DFT results

Crystal  Symmetry  Case  Theory  Remark  Result
Bi₅O₁₂SbW  No. 1  biaxially strained by +4.5% in the (010) plane, cell otherwise fixed  DD-PBE0  -  theoretical direct band gap 3.865 eV
Au₆InMg  No. 187  -  r²SCAN  -  mass per unit volume 15.37 g cm⁻³; average distance from each atom to its closest neighbor 2.904 Å; cell parameter a 5.843 Å; lattice constant c 4.828 Å; mean distance d_avg of the 12 nearest atoms from the Au site 2.934 Å
HfSiO₄ (hafnium(IV) silicate)  No. 216  -  GGA-PBEsol  -  wavenumber of the lowest-lying optical phonon at the Brillouin zone centre (negative if imaginary) 47.23 cm^-1
Ba₃Cu₂O₅Sc₂Te₂  No. 139  -  BEEF-vdW  -  mean atomic volume 19.3 Å³ per atom
Al₄GeO₈  No. 12  -  r2SCAN+D3(BJ)-ATM  -  theoretical energy gap 4.80 eV
As₈GeMg₄Sn₃  No. 1  -  PET-OMAD-S (machine-learned potential)  -  E_form -0.26 eV per atom
Pb2Ge3C  Cm  -  r²SCAN  -  minimum first-shell coordination distance d_min of Ge 1.966 Å; d_max from Ge to its first coordination shell 2.756 Å
Gd₃Rb₂S₆Tl  No. 12  -  LDA+U  -  largest single-site spin moment (m_max) 6.877 μ_B
BaBr₃  No. 2  -  r²SCAN  without LO-TO splitting  highest optical phonon frequency at Γ 215 cm^-1
CsBaP  P4/nmm  -  PET-OMat-S+D3(BJ) (machine-learned potential)  -  mean atomic volume 42.0 Å³ per atom
Li2Cu  P4/mmm  -  GGA-PBEsol  -  mean atomic volume 14.1 Å³ per atom
CsTaF₆ (caesium hexafluorotantalate)  No. 225  -  GGA-PBEsol  -  direction-averaged optical dielectric constant 1.728; n_avg (long-wavelength limit, mean over directions) 1.315; extraordinary minus ordinary refractive index 0.000; wavenumber of the lowest-lying optical phonon at the Brillouin zone centre (negative if imaginary) 17.13 cm^-1
O₆OsSr₂  No. 147  -  HSE  doubtful  mh* (harmonic average over directions) 1.922 m_e
Al₂C₂Sr  No. 164  biaxially strained by +2.4% in the (0001) plane, cell otherwise fixed  r²SCAN  -  energy difference ΔE with respect to the unstrained lattice 15.11 meV/atom; half-trace of the in-plane stress tensor (compression negative) 6.793 GPa
TaVIr2O8  Immm  +1% biaxial strain in the (001) plane, other dimensions held  HISS  -  DOS within ~0.4 eV of EF 0.101 states/eV per atom; largest single-site spin moment (m_max) 1.030 μ_B; energy difference ΔE with respect to the unstrained lattice 5.408 meV/atom; half-trace of the in-plane stress tensor (compression negative) 7.961 GPa
HfS₃SnTe  No. 156  cell parameters taken from TiSnS₃Te  r2SCAN+D3(BJ)  -  DOS within ~0.2 eV of EF 0.287 states/eV per atom
C₂SiZr  No. 156  -  PBEsol on HSE06 bands + spin-orbit coupling  doubtful  hole mobility parallel to c at T = 300 K 5.548 cm² V⁻¹ s⁻¹
Br₆LaRbSn  No. 149  -  r2SCAN+SOC  -  mean atomic volume 41.8 Å³ per atom
BaBi₂O₂SrTe₃  No. 8  -  MACE-MPA-0 (machine-learned potential)  without LO-TO splitting  highest optical phonon frequency at Γ 511 cm^-1
Br₅ClCsInZn  No. 1  -  LDA  doubtful: it includes the strain energy of another functional's geometry  formation energy referenced to the P312 phases of CsZnInCl₆ and CsZnInBr₆ -0.575 meV/atom
C₂V₂Zr  No. 166  -  vdW-DF3-opt1  -  E_form -0.60 eV per atom
As₃In₄N  No. 25  cell parameters taken from In₄NP₃  r²SCAN  -  average distance from each atom to its closest neighbor 2.357 Å; mean distance d_avg of the 4 nearest atoms from the As site 2.559 Å
La₂O₆PbSn  No. 146  -  GGA-PBEsol  without LO-TO splitting  highest optical phonon frequency at Γ 554 cm^-1
O₈Pt₃  No. 148  -  GGA-PBEsol  without LO-TO splitting  highest optical phonon frequency at Γ 680 cm^-1
PdRhIn2  Fm-3m  -  SCAN  -  mean atomic volume 16.8 Å³ per atom
Al2B5N6P  R3m  +3% biaxial strain in the (0001) plane  GFN1-xTB (tight binding)  -  mean atomic volume 8.7 Å³ per atom
BeHg₂Te₅Zn₂  No. 160  -  GGA-PBEsol  -  bulk modulus 47 GPa
SrMgAgSn2  I-4m2  -  OFR2  -  DOS within ~0.2 eV of EF 0.220 states/eV per atom
Al₂AsGa₃Sb₄  No. 160  uniaxial [0001] strain of -2.4%, laterally clamped  HSE  -  theoretical direct band gap 0.244 eV; energy difference ΔE with respect to the unstrained lattice 6.081 meV/atom; stress along the uniaxial loading direction (positive for tension) -2.948 GPa
Ag2ZnSnS3Se  P1  -  r²SCAN  -  mass per unit volume 5.023 g cm⁻³; average distance from each atom to its closest neighbor 2.416 Å; cell parameter a 5.833 Å; b lattice parameter 5.924 Å; lattice constant c 6.867 Å; mean distance d_avg of the 4 nearest atoms from the Ag site 2.584 Å
MoN₂Zn  No. 194  -  AM05  doubtful: the gap is so narrow that the bands may be inverted  mh* (harmonic average over directions) 0.789 m_e
F₆In₂RbY  No. 146  -  DD-RSH-CAM  -  theoretical energy gap 5.78 eV